First-principles data

With r2SCAN, we obtain for Cu₂CdSiSTe₃ (No. 8) a mean atomic volume of 25.5 Å^3/atom.
Calculations on MgCd₅Se₂Te₄ (No. 156) with PBEsol yield a mean atomic volume of 31.9 Å^3/atom.